Q: What does DFT (PBE) give for η-InCu2 (P6_3/mmc)?
A: The DOS near EF (about ±0.2 eV) is 0.202 states/eV per atom.

Task: estimate the DFT (PBE) result for TaW6 (C2/m) (-3.6% biaxial strain in the (001) plane) (remark: doubtful: the k-mesh, or the interpolation on it, may be too coarse).
Answer: DOS near EF (about ±0.2 eV) 0.405 states/eV per atom

Q: What does DFT (PBEsol) give for Pb4CI4 (I4/mmm) (on the lattice of Ca4CI4)?
A: The DOS near EF (about ±0.2 eV) is 0.276 states/eV per atom.

Q: What does GFN1-xTB (tight binding) give for LiMo3S6 (P-3m1) (at 3 GPa)?
A: The DOS near EF (about ±0.2 eV) is 0.628 states/eV per atom.

Task: estimate the rSCAN result for Zr5CN4 (R-3m).
Answer: DOS near EF (about ±0.2 eV) 0.292 states/eV per atom

Q: What does WC give for the La-Ga compound LaGa2 (P6/mmm) (in the unit cell of YGa2)?
A: The DOS near EF (about ±0.2 eV) is 0.640 states/eV per atom and the average vF is 4.221 10⁵ m/s.

Task: estimate the DFT (PBEsol) result for LiMoC2 (lithium molybdenum carbide) (R-3m).
Answer: DOS near EF (about ±0.2 eV) 0.366 states/eV per atom and average vF 4.446 10⁵ m/s

Q: What does PBE+D3(BJ) give for VS2 (P-3m1) (remark: doubtful)?
A: The DOS near EF (about ±0.2 eV) is 0.686 states/eV per atom, the intraband plasma energy for polarisation parallel to the c axis is 2.737 eV and the ρλ figure of merit for c-axis transport is 22.26 10⁻¹⁶ Ω m².

Task: estimate the DFT (PBE) result for SrPbRu2O6 (strontium lead ruthenium oxide) (Amm2) ((001) in-plane biaxial strain of +1.6%).
Answer: DOS near EF (about ±0.2 eV) 0.532 states/eV per atom

Task: estimate the GFN1-xTB (tight binding) result for a sheet of TiMo2Se6.
Answer: DOS near EF (about ±0.2 eV) 0.396 states/eV per atom

Q: What does LDA (VWN) give for the Ag-Pt-Au compound AgPtAu2 (P-6m2)?
A: The DOS near EF (about ±0.2 eV) is 0.342 states/eV per atom.

Task: estimate the revTPSS result for NbSrO2Se (P4/mmm) (pressurized to 10 GPa) (remark: doubtful).
Answer: DOS near EF (about ±0.2 eV) 0.266 states/eV per atom

Q: What does revPBE give for the Cu-In-Sn compound Cu6InSn (P4/mmm) (remark: doubtful)?
A: The DOS near EF (about ±0.2 eV) is 0.335 states/eV per atom.

Task: estimate the r2SCAN meta-GGA result for HfTa2Si6 (hafnium tantalum silicide) (C222).
Answer: DOS near EF (about ±0.2 eV) 0.197 states/eV per atom

Q: What does LDA (VWN) give for NbSn2S6 (niobium tin sulfide) (P-3m1) (pressurized to 3 GPa)?
A: The DOS near EF (about ±0.2 eV) is 0.255 states/eV per atom.

Q: What does rev-vdW-DF2 give for ZnSnS2 (zinc tin sulfide) (P4mm) (remark: doubtful)?
A: The DOS near EF (about ±0.2 eV) is 0.182 states/eV per atom.